DFT results

We ran r2SCAN+U on Sr5Mn5O13 (P4/m) (at 300 K) and found that its cubic forces at classical thermal displacements percent of harmonic is 16, its four phonon percent of heat carrying phonons scattering is 6 and its tunnelling percent of conductivity is 14.